Ag₂I₃Rb (Pmn2₁, no. 31)
functional: r²SCAN+rVV10
calculated energy gap: 2.19 eV